Q: What does DFT-PBE give for Al2B3N5 [R3m] (+1.5% uniaxial strain along [0001])?
A: The CBM effective mass is 0.46 m_e.

Q: What does optB88-vdW give for Ge1 Se1 Sn1 Te1 [Pmn2_1, No. 31] (uniaxial [001] strain of +2%)?
A: The elastic strain energy is 0.592 meV atom⁻¹ and the axial stress under uniaxial loading (tensile positive) is 0.302 GPa.

Q: What does DFT-PBEsol give for Ba2LaAg5S6 [C2/m] (+2.4% biaxial strain in the (001) plane)?
A: The distance from silver to the furthest atom in its first coordination sphere is 2.988 Å and the lattice strain perpendicular to the (001) planes is -1.741 %.

Q: What does DFT-PBE give for Hg1 Mg1 O2 [P3m1, No. 156]?
A: The crystal density is 7.114 g cm⁻³, the average nearest-neighbour interatomic distance is 2.053 Å, the a-axis lattice constant is 3.424 Å, the unit-cell parameter c is 5.906 Å and the mean distance between the mercury site and the 4 closest atoms is 2.277 Å.

Q: What does SCAN give for Al4 As3 P1 [P-43m, No. 215]?
A: The volume is 22.2 Å3/atom.

Task: estimate the LDA (VWN) result for Hf1 N3 Ti2 [P-3m1, No. 164].
Answer: density of states within about 0.2 eV of the Fermi energy 0.363 states/eV per atom

Q: What does revPBE give for Li3In [Fm-3m]?
A: The bulk modulus K is 24 GPa.

Q: What does SevenNet-0 (machine-learned potential) give for Gd3TiC [Pm-3m]?
A: The bulk modulus K is 63 GPa.

Task: estimate the DFT (LDA) result for antiperovskite MgCo3C [Pm-3m].
Answer: volume 10.1 Å3/atom

Q: What does DFT-PBEsol give for Li2 O5 Sn2 [Ccc2, No. 37] ([010] axis strained by +1.5%, remaining dimensions unchanged)?
A: The CBM effective mass is 0.42 m_e.

Q: What does DFT (LDA) give for ZnSnO3 [R32]?
A: The ΘD (elastic) is 451.5 K.

Q: What does DFT-PBEsol give for a sheet of TiNI (+1% uniaxial strain along a shortest lattice vector)?
A: The elastic strain energy is 0.799 meV atom⁻¹ and the uniaxial stress (tension positive) is 1.367 N/m.